TiSi2 (space group P3212); r²SCAN+D3(BJ)-ATM+SOC; density of states within about 0.4 eV of the Fermi level 0.381 states/eV per atom
AgC4N3 (space group Ima2); r²SCAN+D3(BJ) (remark: doubtful); mean electron effective mass 3.49 m_e